DFT results

We ran LC-ωPBE-D3(BJ)/SMD//B3LYP-D4 on acid attack by aqueous H$_{3}$O⁺ on the silicon nitride model cluster Si(NH$_{2}$)$_{3}$-NH$_{2}$ with hydrolysis of its Si–N bond (3 additional explicit H₂O, etchant at 1 mol L⁻¹, associative reaction path) (remark: this method missed its lab check; the change with temperature is unreliable; ωB97M-V's Si-N barriers are far below those from measured etch rates) and found that its log₁₀(k$_{TST}$/s⁻¹) per bond (80 °C, [etchant] = 1 M) is 6.4 and its log₁₀(k$_{TST}$/s⁻¹) per bond (160 °C, [etchant] = 1 M) is 7.8.